First-principles data

At the r2SCAN level, La10Ga3Ge3 (space group P-62m) shows a theoretical density of 6.03 g/cc.
According to r2SCAN, Ba5Nb2O10 (space group Cmc21) has a theoretical density of 5.88 g/cc.
At the r2SCAN level, Ba2Cu3RhF12 (space group R-3m) shows a theoretical density of 5.06 g/cc.
At the r2SCAN level, La2Au3Al4Sb (space group P-4m2) shows a theoretical density of 8.47 g/cc.